Computed values

W2SSe3 (P3m1), neutral S vacancy, 24-atom cell, from the pure elements; MACE-MPA-0+D3(BJ) (machine-learned potential); formation energy 3.65 eV
SiO2 (P3121); HSE06@PBE; computed widest gap near the Fermi level 7.945 eV; computed gap between filled and empty levels 7.945 eV [observed: band gap 8.9 eV (hexagonal, direct)]